H interstitial near the amorphous HfO₂/monolayer WSe₂ interface, 0.4 Å into the monolayer WSe2 from interface 1, bonded to 1 O at charge +1, bonded to 1 Hf at charge -1 | HISS (remark: one site in one model; one charge is only metastable; its depth differs with its charge; the same calculation in HSE06 missed its lab check) | transition level above valence band of monolayer WSe2 (+1/0) 2.92 eV | transition level above valence band of monolayer WSe2 (0/-1) -0.14 eV